DFT results

Compound; Space group; System; Theory; Bader charge of Zn (mean over 3 atoms 2.5 Å from the defect's centre) [e]; Bader charge of O (one atom 2.5 Å from the defect's centre) [e]; Bader charge of O (mean over 2 atoms 2.6 Å from the defect's centre) [e]; Bader charge of O (one atom 3.0 Å from the defect's centre) [e]; Bader charge of Zn (one atom 3.1 Å from the defect's centre) [e]; Bader charge of O (mean over 3 atoms 3.4 Å from the defect's centre) [e]
wurtzite ZnO; P6₃mc; complex formed by a nitrogen substitutional on oxygen and a tin substitutional on zinc (NO–SnZn), charge state +1; r2SCAN meta-GGA; 1.23; -1.27; -1.27; -1.28; 1.27; -1.27